compound & symmetry & system & theory & remark & result \\
\hline
V_O filled by one H in amorphous In-W-O, In:W = 5:1 & - & q = +1, d(H–In) = 1.91 Å, 2.12 Å, d$_{min}$(H···O) = 2.74 Å & r2SCAN meta-GGA & a learned potential made the glass; this method's wavenumbers just missed their lab check & highest H vibrational frequency in the harmonic approximation 1248 cm⁻¹; Bader atomic charge of H -0.49 e \\
diamond cubic silicon & Fd-3m, #227 & substitutional Au paired with the Fe interstitial ($\mathrm{Au_{Si}}$–$\mathrm{Fe_{i}}$), charge state +1, S = 1, approximately Cs symmetry & DD-PBE0 on HSE06 geometries & may be spin-contaminated & total gold spin population -0.12 electrons; total iron spin population 2.44 electrons; total silicon spin population -0.32 electrons \\
w-Zn$_{0.67}$Mg$_{0.33}$O with 2.08% Si and 2.08% compensating vacancies on the cation sublattice & - & zero pressure, one Zn$_{30}$Mg$_{16}$SiO$_{48}$ SQS & HSE06 hybrid DFT & not checked against measurements & clamped static relative permittivity perpendicular to the c axis 7.41; static k value along c at fixed strain 8.41 \\
amorphous Y$_{2}$O$_{3}$ with one added Mo atom & - & charge state q = +2, lowest-energy site per supercell, averaged over supercells & r2SCAN meta-GGA & this method missed its lab check; a learned potential made the glass; an electronic state is unsure & first-neighbour distance of the Mo atom 2.00 Å \\
H-covered Ge(001)-2×1 & - & reaction Si2H6(g) + H* → Si2H5* + H2(g) (exchange with a surface group; the molecule's Si atom gives one of its own H atoms to the leaving group, and takes the surface's) at a surface Sn atom next to Ge, 2.56 nm² cell & r2SCAN+rVV10 & - & ZPE(TS) − ZPE(adsorbed state) -0.12 eV; difference in zero-point energy between the transition state and the separated reactants -0.08 eV; zero-point energy correction to the adsorption energy before reaction 0.04 eV; ΔZPE of reaction (separated reactants → separated products) -0.08 eV \\
amorphous Ga-Zn-O with Ga:Zn = 1:2 & - & O atom (bonded to 3 Zn; 2.31 Å from the defect) at interstitial H (charge -1; as a hydroxyl; nearest metals Zn at 2.3 Å, Zn at 2.4 Å, Zn at 2.6 Å, Zn at 2.7 Å and Ga at 3.0 Å) & HSE06 on r2SCAN geometries & such values missed their lab check; a learned potential made the glass; metals trap two of the electrons, and in HSE06 such forms are almost never as stable as charge +1; includes a lasting rearrangement of the glass & NQCC C_Q for ¹⁷O 5.08 MHz \\
first reaction intermediate in the aqueous-phase scission of the Si–N linkage of Si(NH$_{2}$)$_{2}$(OH)–NHSiH$_{3}$ (modelling SiNₓ) by F⁻ & - & 2 further explicit waters, etchant at 1 mol/L, associative path; at this point: adduct & ωB97M-V/SMD//B3LYP-D4 & - & Wiberg index of the scissile Si–N bond to the leaving group 0.70; IAO charge on the central Si atom 1.78 e; leaving N atom charge (IAO) -1.19 e; Si-F Wiberg bond order (new bond) 0.41 \\
bare SnO$_{2}$ rutile (110) & - & etch step *OH + *OH → *O + H2O(g) (H2O forming from OH and a neighbouring OH; once the site has reacted with 2 HCl), computational cell spanning 1.29 nm² in the surface plane & transition-state theory on rev-vdW-DF2//r2SCAN+rVV10 & not checked against measurements; sensitive to the slab's thickness; the initial surface may have a lower form; the products lie above the transition state & log10(k/s⁻¹) for barrier crossing at 25 °C -21.0; log10(k/s⁻¹) for barrier crossing at 250 °C -6.1; log10(k/s⁻¹) for barrier crossing at 600 °C 1.8 \\
amorphous Ta2O5 & - & reaction Ta-O + CH3OH → Ta-OCH3 + H-O of one molecule with one Ta-O bond, at one 1.9 Å bond picked for a low transition state, with the attacked Ta bonded to 6 O, and the leaving O to 2 Ta at an angle of 130° to the bond & r2SCAN+rVV10 & a learned potential made the glass; other bonds change too & ΔE$_{ZPE}$ (free gas + empty glass → pre-reactive complex) 0.14 eV \\
the aqueous cleavage of the Si-C bond of Si(OSiH3)(OH)2-CH3 (a cluster model of a low-k organosilicate) by NH2O⁻ & - & 3 further explicit waters, etchant at 1 mol/L, an alternative to the lowest path found, direct path with no adduct & ωB97M-V/C-PCM//B3LYP-D4 & this method missed its lab check & largest free energy barrier at 25 °C measured from the reactants or any preceding minimum 163.4 kJ/mol \\
a-GeS$_{2}$ & - & one N2 molecule, guest in the most stable position of one cell, its centre 3.03 Å from the nearest atom of the empty glass, nearest guest–host pair N–S at 3.17 Å & r2SCAN on r2SCAN+rVV10 geometries & not checked against measurements; a learned potential made the glass & ΔE$_{sol}$ (free gas → dissolved state, negative if exothermic) 0.13 eV \\
the reaction RuCl2(CO)3* + H* → RuCl(CO)3* + HCl* on Ru(0001) & - & - & harmonic transition-state theory on RPBE//rev-vdW-DF2 & a ligand is bound by another atom than usual; the path's real top is probably higher; only an estimate, as no saddle converged & lg(k$_{rev}$/s⁻¹) at 300 °C, site-normalised, unit coverages 9.6 \\
BN & F-43m & C on N's site next to S on N's site, in its lowest form at each charge & HSE06 hybrid DFT & not checked against measurements & relaxation volume in charge state +1 with the Fermi level at the valence band maximum 10.9 Å^3; relaxation volume of the defect with charge +1, electron chemical potential at the CBM 11.4 Å^3; minimum dE_f/dε over defect orientations for biaxial tensile strain in the (001) plane, q = +1, E$_{F}$ at the VBM -456 meV/%; biaxial strain coefficient of the defect formation energy ((001) plane, tensile positive), highest value over all orientations, charge state +1, Fermi energy at the valence-band edge -368 meV/%; strain sensitivity of the defect formation energy under [110] uniaxial tensile stress, signed minimum over orientations (q = +1, Fermi level at VBM) -232 meV/%; max ∂E$_{form}$/∂ε for [110] uniaxial stress, tension positive, maximum taken over orientations, charge state q = +1, ε$_{F}$ = VBM -139 meV/% \\
(101) face of α-cristobalite (SiO$_{2}$) bearing 4.9 single silanols (≡Si–OH) per square nanometre & - & reaction O-Si(SiCl3)Cl2* + NH3 → O-SiCl2(NH2)* + SiHCl3 (co-reactant's ligand exchange; following O-H* + Si2Cl6 → O-Si(SiCl3)Cl2* + HCl; the grafted Si is bonded to one O of the surface; SiCl3 = trichlorosilyl), calculated in a cell of 1.63 square nanometers & HSE06-D3(BJ)//r2SCAN+rVV10 & not checked against measurements & adsorption energy prior to reaction (negative values indicate binding) -0.65 eV; net energy change from isolated reactants to isolated products -0.37 eV; overall reaction energy at the most favourable site found (isolated reactants → isolated products) -0.68 eV; energy change on going from infinitely separated reactants to surface-bound products, before any desorb -0.95 eV; desorption energy E$_{des}$ of the gaseous product 0.58 eV \\
trigonal Ni$_{2}$Al$_{3}$ & P-3m1, #164 & Cd atom occupying a Ni lattice site (CdNi) & r2SCAN meta-GGA & - & q$_{Bader}$(Cd) -1.55 e; Cd site moment, m(Cd) 0 μ_B; relaxation volume ΔV$_{rel}$ 13.0 Å^3; shortest Cd-Al interatomic distance 2.52 Å; shortest Cd-Ni interatomic distance 2.75 Å \\
reaction Rh(acac)(cod)* → Rh(acac)* + cod* on Rh(100) & - & acac: acetylacetonate, cod: 1,5-cyclooctadiene & rev-vdW-DF2 & this method puts whole depositions too far uphill & energy of reaction with all species adsorbed separately 0.01 eV \\
Ti-substituted rutile GeO$_{2}$ (P42/mnm) ([Ti] = 1.5×10²¹ cm⁻³, 4.17% of Ge sites) & - & periodic neutral impurities, r2SCAN lattice of the undoped host, spin-orbit coupling neglected & TASK on r2SCAN geometries & not checked against measurements & lowest Ti d-level centroid in the CB, E − E$_{VBM}$ 3.73 eV; lower edge of the lowest Ti d band in the conduction band relative to the VBM 3.61 eV; upper edge of the lowest Ti d-derived band in the conduction band, above the VBM 3.84 eV; occupancy of the lowest Ti d level in the conduction band 0.0 %; Ti character of the lowest Ti d-derived conduction-band level 86 % \\
polar Pca2₁ phase of Hf$_{0.5}$Zr$_{0.5}$O$_{2}$ with 3.12 cat.% Sr and compensating vacancies on 1.56% of O sites & - & ε = +3% (biaxial), (001) film, Zr$_{16}$Hf$_{15}$SrO$_{63}$ SQS supercell, uniform P reversal, spacer and polar layers trading places & r2SCAN+rVV10 & not checked against measurements & energy of the polarization-reversed state with respect to the starting state, for a fixed dopant arrangement 7.5 meV per formula unit; P$_{sp}$ (half the switching charge along c) 36.7 μC/cm² \\
amorphous InGaZnO$_{4}$ & - & Zn atom (with a share of the trapped electrons; neighbours O at 2.06, 2.16, 2.17 and 2.26 Å; nearest metal Ga at 2.60 Å; 1.94 Å from the defect) at an O vacancy holding one H (charge -1; as H on metal; the missing O was bonded to 2 Ga and 1 Zn; nearest metals Ga at 1.4 Å, Zn at 1.9 Å, Ga at 2.3 Å, Ga at 3.0 Å and Zn at 3.4 Å) & HSE06 on r2SCAN geometries & such values missed their lab check; a learned potential made the glass; it may ionize in a larger cell; metals trap two of the electrons, and in HSE06 such forms are almost never as stable as charge +1 & ⁶⁷Zn NQCC (C_Q) -15.7 MHz; EFG tensor asymmetry 0.68 \\
adsorbed H$_{2}$ reacting with adsorbed Cl to give adsorbed HCl plus adsorbed H on the Ni/Si-terminated (111) surface of NiSi precovered with 6.9 Cl per nm² & - & 1.16 nm² of surface per periodic cell & optB88-vdW//rev-vdW-DF2 & the same calculation in rev-vdW-DF2 missed its lab check on clean surfaces' barriers & ΔE$_{a}$,app (covered − clean), with gas-phase reference states 0.55 eV \\
unsupported 6-cation-layer HfO$_{2}$ (001) slab cleaved from the antipolar Pbca phase & - & Miller indices based on a 10.0 × 5.2 × 5.0 Å unit cell, unpassivated, 2 La_Hf + 1 V_O per 52 Å² cell, La in the surface cation layer & r2SCAN on r2SCAN+rVV10 geometries & not checked against measurements & La solution energy with hexagonal La$_{2}$O$_{3}$ as reactant and monoclinic HfO$_{2}$ as product -0.558 eV per La; doping-induced change in the vacuum level difference (dopant-side surface minus opposite surface) -2.41 eV \\
solid MgF$_{2}$ & P42/mnm & etch reaction MgF2(s) + Hacnac(g) → MgF(acnac)(g) + HF(g) (acnac = 4-iminopent-2-en-2-olate) & rev-vdW-DF2//r2SCAN+rVV10 & only r2SCAN+rVV10 has a lab check's verdict & overall ΔE per removed atom 3.29 eV \\
the gas-phase abstraction AlH(CH3)2 + O → AlH(CH2)(CH3) + OH & - & - & PW6B95-D3(BJ)//ωB97X-D3(BJ) & the same calculation in ωB97M-V missed its lab check on activation energies; the saddle lies below the separated products & transition-state enthalpy relative to the separated reactants at 298 K for the triplet pathway -111.6 kJ/mol \\
wurtzite AlN & P63mc & Ca on Al's site next to Ga on Al's site, charge 0, spin 1/2, about C1 symmetry, nucleus: N with 2 Al at 1.90 to 1.93 Å, 1 Ga at 1.95 Å and 1 Ca at 2.22 Å, with the most spin & HSE06 hybrid DFT & - & ¹⁴N isotropic hyperfine coupling constant 25.2 MHz; axial part b of the ¹⁴N hyperfine interaction (A∥ = a$_{iso}$ + 2b) 36.1 MHz; C$_{Q}$(¹⁴N) 4.79 MHz; asymmetry parameter of the electric-field-gradient (EFG) tensor 0.24; spin density integrated over the atom's Voronoi cell 0.759 electrons; s-projected spin magnetization within the atom's PAW sphere 0.019 electrons \\
amorphous In-Ga-O with In:Ga = 1:5 & - & In atom (bonded to 6 O; 3.82 Å from the defect) at an O vacancy with one H 2.8 Å away (charge -1; as H on metal; the missing O was bonded to 3 Ga; the metals nearest to the vacant site are Ga at 1.5 Å, Ga at 1.7 Å, Ga at 2.2 Å, Ga at 3.2 Å and Ga at 3.3 Å) & LAK on r2SCAN geometries & such values missed their lab check, which had only other elements; a learned potential made the glass; metals trap two of the electrons, and in HSE06 such forms are almost never as stable as charge +1 & C_Q(¹¹⁵In) 112 MHz \\
a-GeO$_{2}$ & - & one N2 molecule, at one cell's bottleneck, in a ring of 7 Ge and 7 O atoms, centred 2.2 Å from the nearest atom of the undisturbed glass, closest contact N to O 2.55 Å, at the transition state & r2SCAN+rVV10 & a learned potential made the glass & net molecular charge (Bader) -0.03 e; intramolecular bond distance 1.114 Å; maximum displacement magnitude among the glass matrix atoms 0.55 Å; energy cost of deforming the glass 0.35 eV \\
amorphous In-Ga-O with In:Ga = 1:2 & - & Ga atom (bonded to 5 O at 1.87 to 2.22 Å), pristine structure from quench run 3 & HSE06 on r2SCAN geometries & such values missed their lab check; a learned potential made the glass & ⁷¹Ga C_Q -18.6 MHz \\
bare GaN(10-10) & - & C atom (in C3H7O; bonded to H, O and 2 C) of reacted iPrOH (split into C3H7O (on Ga) and H (on N)), coverage 1.01 per nm² & r2SCAN ΔSCF on r2SCAN+rVV10 geometries & not checked against measurements; other products may be lower & C 1s BE shift referenced to C bonded to H, O and 2 C in gas-phase iPrOH -1.70 eV; initial-state part of the C 1s shift (relative to C bonded to H, O and 2 C in gaseous iPrOH) -0.13 eV; final-state (screening) part of the C 1s shift (relative to C bonded to H, O and 2 C in gaseous iPrOH) -1.57 eV \\
one Se atom on free-standing graphene with a four-atom hole (one C and its three neighbours) & - & - & RPBE-D3(0) on r2SCAN+rVV10 geometries & r2SCAN+rVV10 missed the one such barrier measured; bonds of the sheet break open; a lower site may be missing; only between two bound sites, not for getting free; partly strain, at r2SCAN+rVV10's lattice constant & energy barrier from its landing spot through the sheet to the opposite side 0.74 eV \\
the aqueous conversion of [Fe(CH2N5)(OH)(H2O)4] (octahedral, quintet, ligand bound by 1 ring N) to [Fe(CH2N5)(OH)(H2O)3] (trigonal bipyramidal, quintet, ligand bound by 1 ring N) & - & balanced by liquid water; ligand, in any protonation state: 5-aminotetrazolate & PBE0-D3(BJ)/SMD//B3LYP-D4 with no outer waters & not checked against measurements & standard Gibbs energy difference (products − reactants) at 25 °C -13.3 kJ/mol \\
V_N near the SiO$_{2}$/GaN interface on the polar faces of GaN & - & GaN side of interface 2, the N-face (000-1) of GaN facing SiO$_{2}$, 5.9 Å in, 4 Ga neighbours & HISS & one site in one model; not converged with the cell's size; the same calculation in HSE06 missed its lab check & effective correlation energy U_eff at charge state +2 -0.09 eV \\
hydroxylated α-Al$_{2}$O$_{3}$(0001) with a bridging OH density of 15.3 nm⁻² & - & band of the bend of OH bonded to two Al (the 2nd highest in wavenumber of 3 such; 5 modes per cell) at the reacting site after the step O-H* + (O)2MoF4* → (O)3MoF3* + HF (earlier: MoF6 binds at O-H and loses F as HF, then the grafted group loses F as HF to another O-H), cell covering 1.4 square nanometres & r2SCAN+rVV10 & such values missed their lab check in r2SCAN+rVV10; the product may have lower forms & harmonic wavenumber of the lowest mode in the band 871 cm⁻¹; upper end of the band's harmonic frequency range 958 cm⁻¹; harmonic vibrational wavenumber for light polarised along the surface normal 878 cm⁻¹; IR frequency in the harmonic approximation, with the E-field along the surface 910 cm⁻¹ \\